First-principles data

- sodium tantalum niobium oxide Na₂TaNbO₆ [Cm]: DFT-PBE ρ 5.446 g cm⁻³, avg. NN distance rNN 2.046 Å, lattice constant a 5.682 Å, b-axis lattice constant 5.640 Å, lattice parameter c 7.914 Å, conventional unit-cell parameter β 90.05 degrees
- cadmium copper sulfide CdCu₃S₄ [P3m1]: DFT-PBEsol ρ 4.826 g cm⁻³, avg. NN distance rNN 2.260 Å, lattice constant a 3.694 Å, lattice parameter c 12.55 Å, average Cu-site bond length (4 nearest neighbors) 2.244 Å
- TiVS4 [P-3m1]: PBE+D3(BJ) ρ 3.709 g cm⁻³, avg. NN distance rNN 2.373 Å, lattice constant a 3.260 Å, lattice parameter c 22.09 Å, average Ti-site bond length (6 nearest neighbors) 2.388 Å
- Li₂AgAl intermetallic [Fm-3m]: DFT (LDA) ρ 4.393 g cm⁻³, avg. NN distance rNN 2.633 Å, lattice constant a 6.081 Å, average Al-site bond length (8 nearest neighbors) 2.633 Å
- 6H-GeC [P6₃mc], initially P63mc, polymorph 1: DFT-r2SCAN ρ 5.902 g cm⁻³, avg. NN distance rNN 1.976 Å, lattice constant a 3.226 Å, lattice parameter c 15.85 Å, shortest distance between germanium and a neighbouring atom 1.976 Å
- Cd2SnGeO6 [R3]: DFT (LDA) ρ 7.170 g cm⁻³, avg. NN distance rNN 1.980 Å, lattice constant a 5.283 Å, lattice parameter c 14.72 Å, average distance from the Cd site to its first coordination shell 2.263 Å
- Li₆NbAsO₈ [P2]: DFT-PBEsol ρ 3.946 g cm⁻³, avg. NN distance rNN 1.926 Å, lattice constant a 4.999 Å, b-axis lattice constant 5.930 Å, lattice parameter c 5.074 Å, conventional unit-cell parameter β 109.3 degrees
- potassium bismuth tin oxide KBiSn₂O₆ [C2/m]: DFT-PBE ρ 5.188 g cm⁻³, avg. NN distance rNN 2.106 Å, lattice constant a 11.83 Å, b-axis lattice constant 5.720 Å, lattice parameter c 5.975 Å, conventional unit-cell parameter β 113.0 degrees
- tin silicide SnSi₃ [P-3m1]: DFT-PBE ρ 3.521 g cm⁻³, avg. NN distance rNN 2.434 Å, lattice constant a 4.052 Å, lattice parameter c 13.47 Å, average Sn-site bond length (4 nearest neighbors) 2.567 Å
- tin lead germanide Sn₂Pb₃Ge₅ [I-4m2]: DFT-PBEsol ρ 6.683 g cm⁻³, avg. NN distance rNN 2.695 Å, lattice constant a 4.410 Å, lattice parameter c 31.24 Å, average Pb-site bond length (4 nearest neighbors) 2.725 Å
- bcc Co: DFT-PBE ρ 8.861 g cm⁻³, avg. NN distance rNN 2.430 Å, lattice constant a 2.806 Å, average Co-site bond length (8 nearest neighbors) 2.430 Å; vs measured: a = 2.827 Å (bcc); Co (α, hcp, P63/mmc): density = 8.9 g/cm³ (293 K)
- Li2PtC2 [P-3m1]: DFT-PBE ρ 5.681 g cm⁻³, avg. NN distance rNN 1.822 Å, lattice constant a 3.886 Å, lattice parameter c 5.208 Å, average Li-site bond length (9 nearest neighbors) 2.614 Å
- SbGaN₂ [P3m1]: DFT-PBE ρ 5.346 g cm⁻³, avg. NN distance rNN 2.033 Å, lattice constant a 3.264 Å, lattice parameter c 7.389 Å, average Sb-site bond length (4 nearest neighbors) 2.441 Å
- fcc Sn: DFT-PBE ρ 7.009 g cm⁻³, avg. NN distance rNN 3.413 Å, lattice constant a 4.827 Å, shortest distance between tin and a neighbouring atom 3.413 Å; vs measured: Sn (white tin (β, body-centred tetragonal), I41/amd): density = 7.3 g/cm³
- lithium germanide Li₃Ge [Fm-3m]: DFT-PBEsol ρ 2.657 g cm⁻³
- SiGeO₄ [P-4m2]: rev-vdW-DF2 ρ 4.060 g cm⁻³, avg. NN distance rNN 1.722 Å, lattice constant a 2.939 Å, lattice parameter c 7.798 Å, average Si-site bond length (4 nearest neighbors) 1.670 Å
- zinc-blende FeN, +2.4% isotropic strain within the (001) plane: DFT-PBEsol ρ 6.237 g cm⁻³, avg. NN distance rNN 1.822 Å, smallest first-neighbour distance of iron 1.822 Å, longest Fe–X distance (X = first-shell neighbor) 1.822 Å, perpendicular strain ε⊥ along the (001) normal -3.370 %
- NbTa₃Co₈ intermetallic [P3m1]: DFT (LDA) ρ 12.86 g cm⁻³, avg. NN distance rNN 2.453 Å, lattice constant a 4.661 Å, lattice parameter c 7.601 Å, average Nb-site bond length (16 nearest neighbors) 2.762 Å
- CuCoAl intermetallic [Pmmm]: DFT-PBEsol ρ 6.030 g cm⁻³, avg. NN distance rNN 2.369 Å, lattice constant a 2.640 Å, b-axis lattice constant 3.908 Å, lattice parameter c 3.989 Å, average Co-site bond length (10 nearest neighbors) 2.428 Å
- CdZnSiTe4 [Ama2]: DFT-PBEsol ρ 5.416 g cm⁻³, avg. NN distance rNN 2.582 Å, lattice constant a 8.851 Å, b-axis lattice constant 8.871 Å, lattice parameter c 11.19 Å
- 1T-TaSe₂ [P-3m1]: PBE+D3(BJ) ρ 8.936 g cm⁻³, avg. NN distance rNN 2.595 Å, lattice constant a 3.441 Å, lattice parameter c 6.142 Å, shortest distance between tantalum and a neighbouring atom 2.595 Å; vs measured: density = 8.569 g/cm³ (1T), a = 3.477, c = 6.263 Å (1T)
- PbSi₂N₄ [P2₁/m]: DFT-r2SCAN ρ 5.859 g cm⁻³, avg. NN distance rNN 1.778 Å, lattice constant a 8.092 Å, b-axis lattice constant 3.080 Å, lattice parameter c 8.300 Å, conventional unit-cell parameter β 118.9 degrees
- TiSiC₂ [P3m1], ordering with P3m1 symmetry, 38% of pairs unlike: DFT-PBEsol ρ 3.571 g cm⁻³, avg. NN distance rNN 1.932 Å, lattice constant a 3.184 Å, lattice parameter c 21.18 Å
- MgZrTa2O8 [Cm]: DFT-PBE ρ 6.445 g cm⁻³, avg. NN distance rNN 1.954 Å, lattice constant a 15.92 Å, b-axis lattice constant 3.736 Å, lattice parameter c 5.251 Å, conventional unit-cell parameter β 92.47 degrees